DFT results

Crystal & Space group & System & Functional & Remark & Result \\
\hline
4H-SiC & P63mc & Cu on Si's site, 4H polytype, hexagonal (h) Si site, charge -2, 1 unpaired electron, no free-carrier scattering, 1e20 defects/cm³, averaged over directions & PBEsol (partly with r2SCAN force constants) + T-matrix and Boltzmann transport & the same calculation in r2SCAN missed its lab check on dopants that give free carriers; the defect's scattering is probably a little low; leaves out scattering by the defect's spin or reorientation; rough, as its electronic state depends on the k-points; sensitive to a small gap between the defect's levels & lattice thermal conductivity at room temperature with defect scattering from force-constant changes only 158 W m⁻¹ K⁻¹ \\
β-Ga2O3 & - & interstitial Zn atom, +2 charge state, 1 × 10²⁰ defects per cm³, excluding scattering by free carriers, isotropic average & PBEsol (partly with r2SCAN force constants) + T-matrix and Boltzmann transport & the same calculation in r2SCAN missed its lab check on dopants that give free carriers; the defect's scattering is probably a little low & phonon thermal conductivity at room temperature including only the defect's force-constant perturbation and not its mass 12.8 W m⁻¹ K⁻¹ \\
ZnInGaO4 & R3m & Mn on Ga's site, ordered model, neutral, 4 unpaired electrons, 1e20 defects/cm³, averaged over directions & HSE06 (partly with r2SCAN force constants) + T-matrix and Boltzmann transport & the same calculation in r2SCAN missed its lab check; leaves out scattering by the defect's spin or reorientation; the real, disordered material conducts heat much less well & 300 K lattice thermal conductivity with phonon MFPs boundary-limited to 20 nm 5.74 W m⁻¹ K⁻¹; 300 K lattice thermal conductivity with phonon MFPs boundary-limited to 100 nm 10.4 W m⁻¹ K⁻¹; 300 K lattice thermal conductivity with phonon MFPs boundary-limited to 1000 nm 17.3 W m⁻¹ K⁻¹ \\
wurtzite AlN & - & interstitial Pt atom, neutral charge state, defect density 1×10²⁰ cm⁻³ & PBEsol (partly with r2SCAN force constants) + T-matrix and Boltzmann transport & the same calculation in r2SCAN missed its lab check & κL (⊥ c, 300 K) 67.0 W m⁻¹ K⁻¹; lattice thermal conductivity along the c axis at room temperature 76.0 W m⁻¹ K⁻¹ \\
zincblende GeSi & - & interstitial Pt atom, ordered approximant, zero net defect charge & r2SCAN + T-matrix and Boltzmann transport & this method missed its lab check; may not be converged in the phonon mesh; the real, disordered material conducts heat much less well; rough, as an atom is too loosely held to be harmonic & 300 K lattice thermal conductivity at a defect density of 1E17 cm-3 124 W m⁻¹ K⁻¹; κL at room temperature with 1 × 10¹⁸ defects/cm³ 109 W m⁻¹ K⁻¹; κL at room temperature with 1 × 10¹⁹ defects/cm³ 71.9 W m⁻¹ K⁻¹; phononic thermal conductivity at room temperature with 1 × 10²⁰ defects per cubic centimeter 27.7 W m⁻¹ K⁻¹ \\
monoclinic HfO2 & P21/c, monoclinic & B substituting for Hf, defect charge +3, off-center B resembling an interstitial next to a vacancy, scattering by free carriers excluded, 1e20 defects per cm³, mean over crystal directions & r2SCAN + T-matrix and Boltzmann transport & this method missed its lab check on dopants that give free carriers; the defect's scattering is probably a little low; the host's anharmonic force constants fit less well than usual & 300 K lattice thermal conductivity with phonon MFPs boundary-limited to 20 nm 4.17 W m⁻¹ K⁻¹; 300 K lattice thermal conductivity with phonon MFPs boundary-limited to 100 nm 5.90 W m⁻¹ K⁻¹; 300 K lattice thermal conductivity with phonon MFPs boundary-limited to 1000 nm 7.97 W m⁻¹ K⁻¹ \\
cubic BAs & F-43m, cubic & interstitial Si atom, neutral charge state, defect density 1×10²⁰ cm⁻³ & r2SCAN + T-matrix and Boltzmann transport & this method missed its lab check; its structure depends on the supercell's size & 300 K lattice thermal conductivity with phonon MFPs boundary-limited to 20 nm 16.0 W m⁻¹ K⁻¹; 300 K lattice thermal conductivity with phonon MFPs boundary-limited to 100 nm 34.3 W m⁻¹ K⁻¹; 300 K lattice thermal conductivity with phonon MFPs boundary-limited to 1000 nm 51.8 W m⁻¹ K⁻¹ \\
c-Si & - & substitutional Mo, q = -1, 1 unpaired spin, without phonon-carrier scattering & HSE06 (partly with r2SCAN force constants) + T-matrix and Boltzmann transport & the same calculation in r2SCAN missed its lab check on dopants that give free carriers; leaves out scattering by the defect's spin or reorientation; rough, as it's largely extrapolated to long waves; from a small supercell, whose images affect the defect strongly; the force constants are rough & lattice thermal conductivity at room temperature for a defect concentration of 1 × 10²¹ cm⁻³ 27.2 W m⁻¹ K⁻¹ \\
bixbyite In2O3 & Ia-3, cubic & B substituting for In, In site with C2 point symmetry, q = +3, N_unpaired = 1, off-site B, no scattering by free carriers, 1×10²⁰ defects per cm³ & r2SCAN + T-matrix and Boltzmann transport & this method missed its lab check on dopants that give free carriers; the defect's scattering is probably a little low; leaves out scattering by the defect's spin or reorientation & lattice thermal conductivity at room temperature with defect scattering from force-constant changes only 9.40 W m⁻¹ K⁻¹ \\
beta-Si3N4 & - & Ga substituting for Si, charge q = 0, spin moment 1 μB, orientationally averaged & r2SCAN + T-matrix and Boltzmann transport & this method missed its lab check; leaves out scattering by the defect's spin or reorientation; may not be converged in the phonon mesh; this method makes the pure crystal's conductivity far too high; sensitive to a small gap between the defect's levels & 300 K lattice thermal conductivity at a defect density of 1E17 cm-3 204 W m⁻¹ K⁻¹; κL at room temperature with 1 × 10¹⁸ defects/cm³ 198 W m⁻¹ K⁻¹; κL at room temperature with 1 × 10¹⁹ defects/cm³ 161 W m⁻¹ K⁻¹; phononic thermal conductivity at room temperature with 1 × 10²⁰ defects per cubic centimeter 81.0 W m⁻¹ K⁻¹; lattice thermal conductivity at room temperature for a defect concentration of 1 × 10²¹ cm⁻³ 31.6 W m⁻¹ K⁻¹ \\
alpha-Al2O3 & R-3c & Pt on Al's site, charge -3, Pt relaxed off the site, no free-carrier scattering, averaged over directions & PBEsol (partly with r2SCAN force constants) + T-matrix and Boltzmann transport & the same calculation in r2SCAN missed its lab check on dopants that give free carriers; the defect's scattering is probably a little low; may not be converged in the phonon mesh & 300 K lattice thermal conductivity at a defect density of 1E17 cm-3 36.4 W m⁻¹ K⁻¹; κL at room temperature with 1 × 10¹⁸ defects/cm³ 35.8 W m⁻¹ K⁻¹; κL at room temperature with 1 × 10¹⁹ defects/cm³ 31.6 W m⁻¹ K⁻¹; phononic thermal conductivity at room temperature with 1 × 10²⁰ defects per cubic centimeter 18.6 W m⁻¹ K⁻¹ \\
w-InN & - & Zr substituting for In, +1 charge state, 1 × 10²⁰ defects per cm³, excluding scattering by free carriers, isotropic average & PBEsol (partly with r2SCAN force constants) + T-matrix and Boltzmann transport & the same calculation in r2SCAN missed its lab check on dopants that give free carriers; the defect's scattering is probably a little low; the host's gap nearly or wholly closes in this functional & lattice thermal conductivity at room temperature with defect scattering from force-constant changes only 87.9 W m⁻¹ K⁻¹ \\